At the r2SCAN+D3(BJ)-ATM level, the (11-20) surface of Ti4AuAsN2 in P-6m2 (7.7 Å film) shows a γ_surf of 2.06 J m⁻².
According to PET-OMat-S (machine-learned potential), the La2PAs (11-20) surface in R-3m (film thickness 4.3 Å) has a γ_surf of 0.88 J m⁻².
According to HSE06, the SnGeO4 (100) surface in I4_1md (film thickness 9.8 Å) has a γ_surf of 1.06 J m⁻².
At the r2SCAN+D3(BJ)-ATM level, the Ba4N2HBr (11-20) surface in R-3m (film thickness 4.0 Å) shows a γ_surf of 0.36 J m⁻².
According to PET-MAD-S 1.6+D3(BJ) (machine-learned potential), the ThCs2I6 (10-10) surface in P-3m1 (film thickness 14.5 Å) has a γ_surf of 0.15 J m⁻².
According to SevenNet-l3i5 (machine-learned potential), the ZnMn2Zr3 (110) surface in P4/mmm (film thickness 6.8 Å) has a γ_surf of 1.33 J m⁻².
At the HSE06 level, the NiPdY4 (001) surface in C2/c (film thickness 10.2 Å) (remark: doubtful: it includes the strain energy of another functional's geometry) shows a γ_surf of 0.99 J m⁻².
At the optB88-vdW level, the (001) surface of PtCu2 in I41/amd (16.7 Å film) (remark: doubtful: it includes the strain energy of another functional's geometry) shows a γ_surf of 2.01 J m⁻².
According to PBEsol, the Mg2SeTe (110) surface in P4/mmm (film thickness 8.6 Å) has a γ_surf of 0.31 J m⁻².
According to PBEsol, the HgCdS2 (10-10) surface in R-3m (film thickness 5.9 Å) has a γ_surf of 0.28 J m⁻².
At the HSEsol level, the Au2Rb2SeTe (010) surface in Amm2 (film thickness 10.5 Å) (remark: doubtful: it includes the strain energy of another functional's geometry) shows a γ_surf of 0.15 J m⁻².
According to HISS, the Zn2IrGe (0001) surface in P6_3/mmc (film thickness 12.3 Å) (remark: doubtful: it includes the strain energy of another functional's geometry) has a γ_surf of 1.18 J m⁻².
According to PBEsol, the Ti2Zr3Mg (110) surface in P4/mmm (film thickness 4.3 Å) has a γ_surf of 1.49 J m⁻².
According to HSE06, the In3RhCa2 (10-10) surface in P6_3/mmc (film thickness 5.1 Å) (remark: doubtful: it includes the strain energy of another functional's geometry) has a γ_surf of 0.79 J m⁻².
According to vdW-DF3-opt2, the (101) surface of Sc3Cu2Al in P4/mmm (12.3 Å film) (remark: doubtful: it includes the strain energy of another functional's geometry) has a γ_surf of 1.77 J m⁻².
According to PBEsol, the GaIr2YCa (010) surface in Imm2 (film thickness 8.6 Å) has a γ_surf of 1.60 J m⁻².